Computed values

With MS1, we obtain for Au3Cu2Zn3 in P-62m a density of states within about 0.4 eV of the Fermi level of 0.294 states/eV per atom.